DFT results

Formula  Symmetry  Case  Method  Length of lattice vector a [angstrom]  Length of lattice vector b [angstrom]  Cell parameter along the c axis [angstrom]  Mean dopant-site bond length (CN = 2) [angstrom]  per-atom volume change ΔV/V0 [%]
CsCuBi2S4  Cmcm  Cl substituting for S (next to 2 Cu), 12.5% Cl  r²SCAN  4.104  14.52  14.78  2.541  5.134